DFT results

formula & case & method & remark & result \\
\hline
Ni(acac)2 adsorbed on Ni/Si-terminated NiSi(111) precovered with 2.6 H per nm² & 1.54 nm² cell, acac: acetylacetonate & rev-vdW-DF2 & - & net charge of the adsorbed species by Bader analysis -2.71 e \\
bare h-La2O3(0001) & surface O atom (bonded to La, and to C of the adsorbate; 1.8 Å above the adsorbate-free surface's top heavy atom) beside intact adsorbed Mo(CO)6, coverage = 0.83/nm2 & HSE06 ΔSCF on r2SCAN+rVV10 geometries & its lab check passed, but had no case like this; the substrate's O line converged slowly; a bond of the surface opens; a little less sure, as it converged slowly & ΔBE(O 1s) vs. the substrate peak 2.26 eV \\
gallium- and scandium-doped Pca2_1 Hf0.5Zr0.5O2 with the two dopants on 3.12% and 3.12% of the cation sites respectively and 1.56% of the O sites vacant for charge compensation & at zero stress, single quasirandom Hf15Zr15GaScO63 supercell without domain walls, tensor axes: 1 long axis, 3 along P (P = 0 in fluorite) & PBEsol & not checked against measurements & piezo coefficient d33 -1.8 pm/V; piezo coefficient d31 -2.4 pm/V; piezo coefficient d32 -2.3 pm/V; piezo coefficient d15 -2.8 pm/V; piezo coefficient d24 10.3 pm/V; d33,f piezo coefficient of a clamped thin film (c-axis direction) -3.26 pm/V \\
interstitial O atom at the boundary between fcc Ir grains meeting on (1 -4 1)/(-11 -4 5), asymmetric Σ27, 35.4° & position 64 in the MLIP stability order of 123 sites (most stable = 1), coverage of 1.06 solute atoms per nm² & RPBE & not checked against measurements & segregation energy relative to the most stable bulk Ir site (negative = bound) -0.36 eV \\
heavily As-doped γ-InSe (R3m), [As] = 3.4×10²⁰ cm⁻³ (2% of Se sites) & bulk layered crystal, periodic neutral dopants, site beside 3 In (lower half of its layer, along z), undoped r2SCAN+rVV10 lattice, site symmetry 3m, no SOC & LAK on r2SCAN+rVV10 geometries & the same calculation in HSE06 missed its lab check; another form is close in energy, and other methods may prefer it & theoretical band gap change of the undoped host at the same hole concentration in a jellium background 0.007 eV; optical band gap widening (undoped host, same hole concentration, jellium background) 0.467 eV; optical mass of the pristine host at the same hole density with compensating jellium 0.505 m_e; unscreened plasmon energy of the undoped host at matched hole density in a homogeneous neutralizing background 0.963 eV \\
ZrSiO4 in the amorphous state & one N2 molecule, at the minimum-energy site of one simulation cell, centre 2.61 Å from the closest atom of the guest-free glass, closest contact N···O = 2.65 Å & r2SCAN+rVV10 & not checked against measurements; a learned potential made the glass & binding energy of the dissolved species in the host (free gas as zero, negative if bound) -0.19 eV; zero-point vibrational energy (ZPVE) correction to the solution energy 0.04 eV \\
amorphous In-Ga-Zn oxide (In:Ga:Zn = 3:2:1) & 12 Zn atoms, defect-free, quenched sample 7 & LAK on r2SCAN geometries & such values missed their lab check; a learned potential made the glass & mean absolute ⁶⁷Zn quadrupolar coupling constant C_Q over all sites 21.6 MHz; average magnitude of C_Q(⁶⁷Zn) for the 10 Zn atoms bonded to 4 O 21.8 MHz \\
amorphous Ga-Zn-O with Ga:Zn = 5:1 & O atom (neighbours Ga at 1.78 Å (which has 4 O), Zn at 1.95 Å (5 O), Zn at 1.97 Å (4 O); 3.54 Å from the defect) at an O vacancy (charge 0; the missing O was bonded to 3 Ga and 1 Zn; nearest metals Ga at 1.6 Å, Ga at 1.8 Å, Ga at 2.1 Å, Zn at 2.7 Å and Ga at 3.5 Å) & LAK on r2SCAN geometries & such values missed their lab check; a learned potential made the glass & nuclear quadrupole coupling constant C_Q of ¹⁷O -4.66 MHz; quadrupolar asymmetry 0.89 \\